First-principles data

Within r2SCAN, Ba2BiScO6 [Fm-3m] is found to have a static relative permittivity of 26.8.
Within r²SCAN+rVV10, Ca2BiI [R-3m, rhombohedral] is found to have a static relative permittivity of 13.2.
Na2TiF6 [P321, trigonal] was studied in r²SCAN+rVV10, where its static relative permittivity equals 5.7.
Within r2SCAN, Li2SnF6 [P-31m, trigonal] is found to have a static relative permittivity of 6.6.